Calculated properties

Formula; Space group; Case; Method; Remark; (0/+1) defect level above the top of the valence band [eV]; (0/+1) defect level below the bottom of the conduction band [eV]
alpha-quartz SiO2; No. 154; (Ge_Si–V_O) defect complex, net spin moment: 1 μB for charge +1, 0 μB for charge 0, metastable defect configuration for charge 0; HISS; "one charge is never the lowest (negative U); this method missed its lab check"; 4.23; 4.74